Q: What does MN15 give for monoclinic In5AlAs3PSb2 (Pm) (remark: doubtful: it includes the strain energy of another functional's geometry)?
A: The energy relative to the composition-weighted average of In5AlP4Sb2 and In5AlAs4Sb2 in their Pm forms is 1.707 meV atom⁻¹.